{"compound": "C22H8F8", "space_group": "No. 2", "method": "r2SCAN+rVV10", "electron band mass [m_e]": 9.10}